DFT results

PbCdSeTe (P1), neutral Te-on-Cd antisite (site 2 of 3), 36-atom cell by r2SCAN50 -> theoretical widest gap near the Fermi level 2.819 eV, theoretical gap between filled and empty levels 2.819 eV
MnCu2Ga (Fm-3m), Co substituting for Mn, 1 in 8 by DFT-r2SCAN -> density of states within about 0.4 eV of the Fermi level 0.302 states/eV per atom, spin polarisation near the Fermi level -6.45 %, net spin moment of the cell 29.67 μB, largest spin moment on one atom 3.946 μB
RhCo2Al4 (R-3m), neutral Al interstitial, 28-atom cell by DFT-PBEsol -> density of states within about 0.4 eV of the Fermi level 0.403 states/eV per atom
Al₃Ga₈ (C2/m, no. 12) by DFT-r2SCAN -> energy of formation 0.1 eV per atom
NaO₆RuSr₂ (P2₁/c, no. 14), neutral oxygen vacancy defect (site 2 of 3), 40-atom supercell by DFT-r2SCAN -> largest shift of a host atom 1.129 Å
PS₄Sb (C222₁, no. 20) by DFT-PBEsol (remark: without LO-TO splitting) -> top optical phonon 601 cm⁻¹
AsGaPt₅ (P4/mmm, no. 123), germanium at the arsenic position, 1/4 substitution by DFT-PBEsol -> density of states within about 0.4 eV of the Fermi level 0.279 states/eV per atom
In2Al4As3Sb3 (P3m1), Bi substituting for Sb (site 3 of 3), 1 in 12 by DFT-r2SCAN -> substitution energy 0.6 eV
MnFePt2Ni12 (P4/mmm), Ag substituting for Ni (next to 2 Mn, 8 Ni and 2 Pt), 1 in 24 by DFT-PBEsol -> density of states within about 0.4 eV of the Fermi level 1.282 states/eV per atom, spin polarisation near the Fermi level -39.77 %, net spin moment of the cell 27.78 μB, largest spin moment on one atom 3.320 μB
BiAs3Se6 (P21/m), (010) surface, 5.7 Å film by DFT-r2SCAN -> electron affinity 4.8 eV
Ge₂Sn (Imma, no. 74), (110) surface, slab thickness 11.9 Å, H-passivated by DFT-PBEsol -> electron affinity 3.8 eV
C₂OSc₈ (C2/m, no. 12), (110) surface, 11.2 Å thick film by DFT (LDA) -> density of states within about 0.2 eV of the Fermi level 1.265 states/eV per atom
Au₂Sb (P6₃/mmc, no. 194), (0001) surface, 12.8 Å thick film by rVV10 (remark: doubtful) -> work function 4.9 eV
RuB2, (110) film, about 7 Å thick, with P for the outermost B by DFT-PBEsol -> work function 5.0 eV
Mo₆TaW₅ (Immm, no. 71), (001) surface, 6.7 Å thick film by SevenNet-l3i5 (machine-learned potential) -> surface energy 2.8 J/m²
Cs2KIrF6 (Fm-3m) by BLYP -> shear modulus (Hill average) 15.96 GPa, Young's modulus (Hill average) 41.39 GPa, elastic constant C11 67.16 GPa, elastic constant C12 17.25 GPa, elastic constant C44 11.74 GPa
In₈S₂Se₃Te₃ (Pm, no. 6), gallium at the indium position (site 7 of 8), 1/16 substitution by SCAN0 -> theoretical widest gap near the Fermi level 1.767 eV, theoretical gap between filled and empty levels 1.767 eV
AsCoNi (F-43m, no. 216) by DFT-r2SCAN -> lattice constant a 5.367 Å
Sn3S4Se2 (R3) by GW (G0W0 from r2SCAN) -> theoretical smallest direct gap 2.322 eV
PtV₂ (Fmmm, no. 69) by DFT (LDA) (remark: doubtful: it includes the strain energy of another functional's geometry) -> energy of formation -0.3 eV per atom
IrRhSiZn (F-43m, no. 216), (110) surface, 10.4 Å thick film by DFT-HSE06 -> theoretical band gap 0.0 eV
BaLi₂SiTe₄ (I-42m, no. 121), (100) surface, 3.7 Å thick film by DFT-r2SCAN -> surface energy 0.3 J/m²
S₈Sn₃Ta (C2/m, no. 12), ultrathin sheet, 1-layer slab by HSE06+D3(BJ) -> density of states within about 0.2 eV of the Fermi level 0.116 states/eV per atom
AuCuPt₂ (P6₃/mmc, no. 194), (11-20) surface, 6.9 Å thick film by PET-MAD-S 1.6 (machine-learned potential) -> surface energy 1.8 J/m²